Compound & Functional & Interface energy [J/m²] \\
\hline
Tm/InAlP2(001) interface & r2SCAN & -2.74 \\
YSi/InAlAs2(001) interface & r2SCAN & -0.105 \\